Task: estimate the DFT-r2SCAN result for Au2PdGa (#123).
Answer: average net Bader charge per Au atom -0.32 e, average net Bader charge per Pd atom -0.10 e and average net Bader charge per Ga atom 0.73 e

Task: estimate the DFT-r2SCAN result for orthorhombic MnFeP.
Answer: average net Bader charge per Mn atom 0.85 e, average net Bader charge per Fe atom 0.09 e and average net Bader charge per P atom -0.94 e

Task: estimate the DFT-r2SCAN result for YScTi2Ge2 (#99).
Answer: average net Bader charge per Y atom 1.57 e, average net Bader charge per Sc atom 1.45 e, average net Bader charge per Ti atom 0.73 e and average net Bader charge per Ge atom -2.25 e

Task: estimate the DFT-r2SCAN result for Gd3Ni6Si2 (#229).
Answer: average net Bader charge per Gd atom 1.30 e, average net Bader charge per Ni atom -0.49 e and average net Bader charge per Si atom -0.45 e

Q: What does r2SCAN+rVV10 give for TmH2Cl (#166)?
A: The average net Bader charge per Tm atom is 1.96 e, the average net Bader charge per H atom is -0.63 e and the average net Bader charge per Cl atom is -0.70 e.

Task: estimate the DFT-r2SCAN result for Ca2Ta2O7 (C2/m).
Answer: average net Bader charge per Ca atom 1.63 e, average net Bader charge per Ta atom 2.91 e and average net Bader charge per O atom -1.30 e

Q: What does DFT-r2SCAN give for Hf6CO (#163)?
A: The average net Bader charge per Hf atom is 0.65 e, the average net Bader charge per C atom is -2.39 e and the average net Bader charge per O atom is -1.53 e.

Q: What does DFT-r2SCAN give for Ti3Rh (#71)?
A: The average net Bader charge per Ti atom is 0.71 e and the average net Bader charge per Rh atom is -2.14 e.

Q: What does DFT-r2SCAN give for LaMg4Ir2 (#136)?
A: The average net Bader charge per La atom is 1.47 e, the average net Bader charge per Mg atom is 1.42 e and the average net Bader charge per Ir atom is -3.57 e.

Task: estimate the DFT-r2SCAN result for MgTiPtZn (#216).
Answer: average net Bader charge per Mg atom 1.60 e, average net Bader charge per Ti atom 1.41 e, average net Bader charge per Pt atom -2.46 e and average net Bader charge per Zn atom -0.55 e

Task: estimate the r2SCAN+rVV10 result for Nb2O5 (P21/m).
Answer: average net Bader charge per Nb atom 2.83 e and average net Bader charge per O atom -1.13 e

Task: estimate the r2SCAN+rVV10 result for C11H9Br3Cu2N2O2 (#2).
Answer: average net Bader charge per N atom -1.32 e, average net Bader charge per H atom 0.16 e, average net Bader charge per Cu atom 0.98 e, average net Bader charge per C atom 0.29 e, average net Bader charge per O atom -1.14 e and average net Bader charge per Br atom -0.54 e

Task: estimate the r2SCAN+rVV10 result for CsTl3Po2 (#71).
Answer: average net Bader charge per Cs atom 0.73 e, average net Bader charge per Tl atom 0.27 e and average net Bader charge per Po atom -0.77 e

Q: What does DFT-r2SCAN give for Zr2FeCo3 (#194)?
A: The average net Bader charge per Zr atom is 1.36 e, the average net Bader charge per Fe atom is -0.31 e and the average net Bader charge per Co atom is -0.81 e.

Q: What does r2SCAN+rVV10 give for AlRhCl6 (C2)?
A: The average net Bader charge per Al atom is 2.46 e, the average net Bader charge per Rh atom is 1.01 e and the average net Bader charge per Cl atom is -0.58 e.

Q: What does r2SCAN+rVV10 give for RbTlTe (Pnma)?
A: The average net Bader charge per Rb atom is 0.78 e, the average net Bader charge per Tl atom is 0.25 e and the average net Bader charge per Te atom is -1.03 e.

Q: What does DFT-r2SCAN give for La4Cu3O4Se4 (#121)?
A: The average net Bader charge per La atom is 2.04 e, the average net Bader charge per Cu atom is 0.39 e, the average net Bader charge per O atom is -1.34 e and the average net Bader charge per Se atom is -0.99 e.

Q: What does DFT-r2SCAN give for ScMg2Ga3 (#123)?
A: The average net Bader charge per Sc atom is 1.32 e, the average net Bader charge per Mg atom is 1.55 e and the average net Bader charge per Ga atom is -1.47 e.

Task: estimate the r2SCAN+rVV10 result for C11H4O3S2 (P21).
Answer: average net Bader charge per C atom 0.20 e, average net Bader charge per H atom 0.12 e, average net Bader charge per O atom -1.19 e and average net Bader charge per S atom 0.47 e

Task: estimate the r2SCAN+rVV10 result for In2SiSeS2 (C2/m).
Answer: average net Bader charge per In atom 0.66 e, average net Bader charge per Si atom 2.55 e, average net Bader charge per Se atom -1.15 e and average net Bader charge per S atom -1.36 e

Q: What does DFT-r2SCAN give for MgNi2-type ThMg2?
A: The average net Bader charge per Th atom is -0.40 e.

Q: What does DFT-r2SCAN give for Ni4Sb (Imma)?
A: The average net Bader charge per Ni atom is -0.07 e and the average net Bader charge per Sb atom is 0.29 e.

Q: What does DFT-r2SCAN give for YRhIn (#62)?
A: The average net Bader charge per Y atom is 1.66 e, the average net Bader charge per Rh atom is -1.58 e and the average net Bader charge per In atom is -0.08 e.

Task: estimate the DFT-r2SCAN result for Ti3V3Ir2 (R32).
Answer: average net Bader charge per Ti atom 1.17 e, average net Bader charge per V atom 0.60 e and average net Bader charge per Ir atom -2.66 e

Q: What does DFT-r2SCAN give for FrZnF4 (#140)?
A: The average net Bader charge per Fr atom is 0.96 e, the average net Bader charge per Zn atom is 1.74 e and the average net Bader charge per F atom is -0.67 e.

Q: What does DFT-r2SCAN give for Ba5Zn4Al (P4/mmm)?
A: The average net Bader charge per Ba atom is 1.05 e, the average net Bader charge per Zn atom is -1.02 e and the average net Bader charge per Al atom is -1.14 e.

Q: What does DFT-r2SCAN give for BaCuZnGa (#160)?
A: The average net Bader charge per Ba atom is 1.13 e, the average net Bader charge per Cu atom is -0.46 e, the average net Bader charge per Zn atom is -0.20 e and the average net Bader charge per Ga atom is -0.47 e.

Task: estimate the DFT-r2SCAN result for Ca2AgSbO6 (#11).
Answer: average net Bader charge per Ag atom 1.16 e, average net Bader charge per Ca atom 1.61 e, average net Bader charge per Sb atom 3.03 e and average net Bader charge per O atom -1.24 e

Q: What does r2SCAN+rVV10 give for Na2TlBiBr6 (#146)?
A: The average net Bader charge per Na atom is 0.88 e, the average net Bader charge per Tl atom is 0.70 e, the average net Bader charge per Bi atom is 1.54 e and the average net Bader charge per Br atom is -0.66 e.

Q: What does DFT-r2SCAN give for Mg3Sn4 (R-3m)?
A: The average net Bader charge per Mg atom is 1.51 e and the average net Bader charge per Sn atom is -1.13 e.

Q: What does DFT-r2SCAN give for Nb2PtAu (Cmmm)?
A: The average net Bader charge per Nb atom is 1.05 e, the average net Bader charge per Pt atom is -1.13 e and the average net Bader charge per Au atom is -0.97 e.

Q: What does DFT-r2SCAN give for TiCu4Zn3 (#123)?
A: The average net Bader charge per Ti atom is 1.37 e, the average net Bader charge per Cu atom is -0.41 e and the average net Bader charge per Zn atom is 0.08 e.